## gas-phase ion-pair formation e⁻ + TaCl4(OPh) → TaCl4⁺ + OPh⁻ + e⁻
PBE0-D3(BJ)//ωB97X-D3(BJ) results
remark: not checked against measurements
0 K thermochemical threshold energy: 8.19 eV

## orthorhombic RhSi (Pnma), W_Rh
r2SCAN results
ΔV_rel, 192-site supercell: 3.6 Å^3
separation between the defect atom and its nearest Si neighbour: 2.48 Å
Δr(W), displacement of the defect atom from the site centre: 0.08 Å
Bader net charge of the tungsten atom forming the defect: 0.36 e

## Si(100)-(2×1), with one Cl on each dimer atom, then modified (Cl replaced by F: 3.4 per nm²), recoil ejection of SiF from the surface, kick along the outward normal to the group SiF as a whole, which has 3 Si-Si bonds to the surface and whose Si lies 1.93 Å below the highest atom, 1.18 nm² cell at 0 K, one trajectory after a recoil of 8.091 eV
r2SCAN molecular dynamics results
spin magnetic moment within the atom-centered spheres of the SiF at 9.19 fs into the trajectory: 0.00 Bohr magnetons
spin magnetic moment within the atom-centered spheres of the SiF at 19.33 fs into the trajectory: 0.00 Bohr magnetons
spin magnetic moment within the atom-centered spheres of the SiF at 31.72 fs into the trajectory: 0.16 Bohr magnetons
spin magnetic moment within the atom-centered spheres of the SiF at 47.55 fs into the trajectory: 0.09 Bohr magnetons
spin magnetic moment within the atom-centered spheres of the SiF at 66.97 fs into the trajectory: 0.08 Bohr magnetons
spin magnetic moment within the atom-centered spheres of the SiF at 85.9 fs into the trajectory: 0.00 Bohr magnetons

## amorphous multicomponent oxide with In, Ga and Zn cations in a mole ratio of 1:1:4, O atom (bonded to 2 In and 1 Zn; 3.04 Å from the defect) at an O vacancy holding one H (charge -1; as H on metal; the missing O was bonded to 1 In and 2 Zn; nearest metals Zn at 1.9 Å, Zn at 1.9 Å, In at 2.5 Å, Zn at 3.0 Å and Ga at 3.1 Å)
r2SCAN results
remark: not checked against measurements; a learned potential made the glass; metals trap two of the electrons, and in HSE06 such forms are almost never as stable as charge +1; includes a lasting rearrangement of the glass; without the cell's charged background, about 0.2 eV higher per unit of positive charge; with the core hole its sign may differ
initial-state O 1s core-level binding energy shift relative to the O average in the defect-free film: -0.13 eV
O 1s BE shift (initial state only, same atom, defective minus pristine): 0.13 eV

## TiN (Fm-3m), B trapped at a vacancy of Ti
r2SCAN+rVV10 on rescaled r2SCAN geometries results
remark: not checked against measurements
log₁₀(N_vac/N_host) for a trapped B fraction of 0.5 at T = 100 °C: -55.1
log₁₀(N_vac/N_host) for a trapped B fraction of 0.5 at T = 400 °C: -30.6
log₁₀(N_vac/N_host) for a trapped B fraction of 0.5 at T = 800 °C: -19.3

## pristine Mo(110), reaction Mo(MeCp)(CO)2(NO) → O* + C8H7MoNO2* (Mo(MeCp)(CO)2(NO) = dicarbonyl(methylcyclopentadienyl)(nitrosyl)molybdenum) at a full inhibitor layer of acetylacetone (enol) (bound by Hacac → C5H7O2* + ½ H2; 3.3 per nm²), less one molecule per cell,, 1.54 nm² of surface per supercell
r2SCAN+rVV10 results
remark: not checked against measurements; a spectator ligand has slipped on or left its metal
energy change of reaction from isolated reactants to adsorbed products: -4.27 eV

## HNEtMe adsorbed on fluorinated monoclinic HfO2(-111), with 18.3 F per nm², coverage 0.76 per nm², intact
ωB97M-V//r2SCAN+rVV10 results
remark: not checked against measurements; the surface is metastable, as it has a lower form; a bond of the surface opens
energy of adsorption, negative when adsorption is favorable: -1.59 eV

## reaction Ru(acac)2(CO)2* → Ru(acac)(CO)2* + acac* on Ru(0001), acac: acetylacetonate
rev-vdW-DF2 results
remark: this method missed its lab check; DFT didn't follow the whole path
E_TS − E_IS, with the adsorbed reactant as initial state: 0.70 eV
energy of the activated complex relative to the reactant in the gas phase: -2.18 eV

## polar Pca2₁ phase of HfO₂ with 6.25 cat.% Y and 6.25 cat.% Nb, film orientation (001), 0% biaxial strain, Hf₂₈Y₂Nb₂O₆₄ simulation cell, one quasi-random structure
r2SCAN+rVV10 results
remark: not checked against measurements
mean static relative permittivity at constant strain: 22.2
low-frequency dielectric constant along the growth direction at constant strain: 22.6
mean electronic dielectric constant: 4.81
ε_11^S (static, a = long axis): 19.7
clamped static relative permittivity along b: 24.2
static dielectric constant along the polar c axis at fixed strain: 22.6

## amorphous Si3N4 with 4.3 F and 4.3 NH per nm², etch step (*N)3SiF + HF(g) + H2O(g) → (*N)2SiF2 + *NH + H2O(g) (HF breaking the Si-N back bond, with H2O as the proton's relay), at the Si that starts bonded to F at 1.58, N at 1.73, N at 1.77 and N at 1.80 Å, whose 1.77 Å bond breaks, 1.16 nm² cell
r2SCAN+rVV10 results
remark: this method missed its lab check on barriers; its edge-sharing tetrahedra may be unusually reactive; one patch of a glass that a learned potential made; one site of one small amorphous model; the surface is metastable, as it has a lower form
energy barrier from the adsorbed reactants to the transition state: 1.17 eV
transition-state energy minus the sum of the isolated reactant energies: -0.06 eV
backward activation energy E_a,b (adsorbed products as reference): 1.29 eV

## P + Zn system (two neutral atoms in free space), lowest state found, E(AB) − E(A) − E(B)
scalar-relativistic PBE0 results
remark: not checked against measurements
interaction energy ΔE_int at 1.1 Å: 41.41 eV
interaction energy ΔE_int at 1.2 Å: 27.32 eV
interaction energy ΔE_int at 1.3 Å: 17.94 eV
interaction energy ΔE_int at 1.4 Å: 11.58 eV
interaction energy ΔE_int at 1.5 Å: 7.253 eV
interaction energy ΔE_int at 1.6 Å: 4.351 eV

## gaseous GeCl3(NEt2), name: trichloro(diethylamino)germane
r2SCAN-D4//ωB97X-D3(BJ) results
remark: not checked against measurements
vertical IP: 8.60 eV
adiabatic electron affinity (AEA): 1.54 eV
anion vertical electron detachment energy (VEDE): 3.06 eV

## a-Al₂O₃ slab with 7.2 surface OH per nm², reaction [C6H6N]* + MoOCl4 → Cl* + [C6H6N]MoOCl3 at a full inhibitor layer of aniline (bound by aniline + OH* → C6H6N* + H2O; 4.5 per nm²), 1.11 nm² supercell, gas pressure 10 Pa
transition-state theory on rev-vdW-DF2//r2SCAN+rVV10 results
remark: not checked against measurements; a higher saddle may lie on the way; from a constrained structure, not a true saddle; one patch of a glass that a learned potential made; the adsorbed precursor is ionized, so this holds only at about one per cell; the constraint may raise the top; the slab has a lower form; with estimated vibrations
log10(k/s⁻¹) from the adsorbed state at 400 °C: -15.3

## a-In₂O₃, In atom (bonded to 5 O and 1 H; to 4 O without the defect; 2.04 Å from the defect) at interstitial H (charge -1; as H on metal; nearest metals In at 1.9 Å, In at 2.0 Å, In at 2.9 Å, In at 3.1 Å and In at 3.1 Å)
HSE06 on r2SCAN geometries results
remark: such values missed their lab check, which had only other elements; a learned potential made the glass; usually not the lowest form at this charge
¹¹⁵In quadrupole coupling C_Q (eQV_zz/h): -290 MHz

## tetragonal Mo₅SiB₂ (I4/mcm), r2SCAN-optimized geometry
LAK results
G/A (ballistic) across (001): 0.784 ×10¹⁵ S/m²
G/A (ballistic) across (100): 0.667 ×10¹⁵ S/m²
G/A (ballistic) across (110): 0.675 ×10¹⁵ S/m²
G/A (ballistic) across (101): 0.728 ×10¹⁵ S/m²
G/A (ballistic) across (111): 0.712 ×10¹⁵ S/m²

## monoclinic HfZrO₄ (Pc), Nᵢ, polar orthorhombic phase, Hf and Zr in alternate (001) planes, charge -2, spin 1/2, about C1 symmetry, nucleus: Zr with 7 O at 2.08 to 2.49 Å and 1 N at 2.27 Å, 2.27 Å from the atom with the most spin
DD-PBE0 on HSE06 geometries results
remark: this charge is never the stable one
quadrupolar coupling constant of ⁹¹Zr: -30.8 MHz
spin-up minus spin-down electron count in the atom's Voronoi cell: 0.002 electrons

## bare Ta(110) surface, Al atom (bonded to 4 Ta of the surface) of reacted AlCl3 (split into Al (on Ta) and 3 × Cl (on Ta)), areal coverage of 0.81 per square nanometer
r2SCAN+rVV10 results
remark: other products may be lower
smallest r(Al–Ta) to a substrate atom: 2.62 Å
longest adsorbate–surface Al–Ta bond: 3.03 Å
height above the topmost non-hydrogen atom of the adsorbate-free surface: 1.9 Å

## reaction Sc(CH3NC(CH3)NCH2)(Me-amd)* → Sc(Me-amd)* + CH3NC(CH3)NCH2* on Sc/Si-terminated ScSi(010) (axes c < a < b), Me-amd: N,N'-dimethylacetamidinate
rev-vdW-DF2 results
remark: this method missed its lab check; the program warned about an electronic state
E_TS − E_IS, with the adsorbed reactant as initial state: 2.13 eV

## *CH₂NC → *CH₂ + *CN on β-Mo₂N(001) (Mo/N-terminated)
harmonic transition-state theory on r2SCAN+rVV10//rev-vdW-DF2 results
remark: the same calculation in rev-vdW-DF2 missed its lab check on barriers; the program warned about an electronic state
log10 k_f(200 °C) in s⁻¹: 1.4
log10 k_f(300 °C) in s⁻¹: 3.6
log10 k_f(400 °C) in s⁻¹: 5.1

## Zn(C2H5)2 adsorbed on Ni(111)
rev-vdW-DF2 results
remark: this method missed its lab check on binding energies; some starts fell apart, so it may be short-lived
harmonic Gibbs free energy of adsorption at 10 Pa and 200 °C: 0.07 eV
harmonic Gibbs free energy of adsorption at 10 Pa and 300 °C: 0.33 eV
harmonic Gibbs free energy of adsorption at 10 Pa and 400 °C: 0.58 eV

## Ge(111), with one Cl on each top Ge atom, etch step (*Ge)3GeCl + NH3(g) → (*Ge)3Ge(NH2) + HCl(g) (NH3 replacing Cl), 1.25 nm² cell
HSE06-D3(BJ)//r2SCAN+rVV10 with a ωB97M-V cluster correction results
remark: not checked against measurements; other bonds change too
ΔE (separated reactants → separated products): 0.58 eV
energy of the adsorbed products relative to the separated reactants: 0.36 eV
desorption energy E_des of the volatile product: 0.22 eV

## Rh(110) with one Rh atom 5.2 Å below the surface replaced by Sn
r2SCAN+rVV10 on rescaled rev-vdW-DF2 geometries results
remark: the same calculation in rev-vdW-DF2 missed its lab check on pure metals; run without spin, though it may be magnetic
substitutional energy of Sn at the Rh site (reference states: crystalline α-Sn and Rh): -0.68 eV

## cyclo[CH(SiCl₃)CHCHCHCH] on Si-terminated tetragonal MoSi₂(112)
rev-vdW-DF2 results
change in zero-point energy upon adsorption: 0.03 eV
q_ads (Bader): -1.10 e
adsorption-induced work function change at a coverage of one adsorbate per 1.24 nm²: 0.05 eV
harmonic ν_max of the adsorbate: 3112 1/cm

## gaseous HfCl4(PH3)⁻, doublet, anion of: tetrachloro(phosphine)hafnium
ωB97X-D3(BJ) results
zero-point energy: 0.848 eV